Q: What does HSE06 hybrid DFT give for Ag2AuAl (space group P4/mmm)?
A: The calculated E_gap is 0.0 eV.

Task: estimate the HSE06 hybrid DFT result for Sn2C5Si (space group Pmm2).
Answer: calculated E_gap 0.0 eV

Q: What does HSE06 hybrid DFT give for Ge5SSe3Te (space group R3m) (at 8 GPa)?
A: The calculated E_gap is 0.0 eV.

Task: estimate the HSE06 hybrid DFT result for Pd3Co2AgIn2 (space group R3m).
Answer: calculated E_gap 0.0 eV

Task: estimate the r2SCAN meta-GGA result for BaIr2Ga5 (space group Immm) (on the lattice of BaNi2Ga5).
Answer: calculated E_gap 0.0 eV

Task: estimate the HSE06 hybrid DFT result for Zn2Sn2P3Sb (space group C2).
Answer: calculated E_gap 1.0 eV

Task: estimate the HSEsol result for ZrTiN2 (space group C2) (-1.5% biaxial strain in the (010) plane).
Answer: calculated E_gap 0.0 eV

Q: What does r2SCAN meta-GGA give for Sc2Ti2BiSb (space group Cmmm)?
A: The calculated E_gap is 0.0 eV.

Task: estimate the HSE06 hybrid DFT result for Co2Pt2Ni3Al7 (space group P4/mmm).
Answer: calculated E_gap 0.0 eV

Q: What does HSE06 hybrid DFT give for CuAlSeS (space group P-4)?
A: The calculated E_gap is 2.8 eV.

Q: What does HSE06 hybrid DFT give for K2CaMnV2O8 (space group P-3m1)?
A: The calculated E_gap is 4.4 eV.

Task: estimate the HSE06 hybrid DFT result for Sc3P2Bi (space group P63/mmc) (-4.5% uniaxial strain along [0001]).
Answer: calculated E_gap 0.0 eV

Task: estimate the PBEsol+DMFT result for Mn3Sn (space group Pm-3n) (on the lattice of V3Sn).
Answer: calculated E_gap 0.0 eV
When unstrained Mn3Sn (P63/mmc) is measured, the band gap is 0 eV (a metal, no gap).

Q: What does LAK give for Sc4GaN5 (space group I4/m)?
A: The calculated E_gap is 1.2 eV.

Task: estimate the HSE06+D3(BJ) result for C12H8AgN5Te3 (space group C2).
Answer: calculated E_gap 1.1 eV

Task: estimate the mTASK result for Ti5Ta (space group P-62m) (+2.4% uniaxial strain along [0001]).
Answer: calculated E_gap 0.0 eV